crystal & symmetry & system & method & remark & isotropic ²⁷Al hyperfine coupling a [MHz] & axial ²⁷Al hyperfine coupling b (A∥ = a + 2b) [MHz] \\
\hline
wurtzite aluminum nitride & #186 & silicon-vacancy pair (SiAl–VAl), charge -1, spin 1/2, about C1 symmetry, nucleus: Al with 4 N at 1.86 to 1.89 Å, 1.88 Å from the atom with the most spin & HSE06 & the isotropic part lacks core polarization & -25.9 & 1.35 \\